* amorphous SiO2 surface model (OH coverage = 4.1 nm⁻²), band of the O-H stretch of hydrogen-bonded OH bonded to Si (the higher in wavenumber of 2 such; one mode per cell) at the reacting site before the step O-H* + SiMe3(NC4H8) → O-SiMe2(NC4H8)* + CH4, 1.5 nm² cell: r2SCAN+rVV10 (remark: one small patch, and a learned potential made the glass) average length of the stretching bonds 0.972 Å, Cartesian spring constant between the bonded atoms along the internuclear axis 44.3 eV/Å², d_HB(H···O) 1.89 Å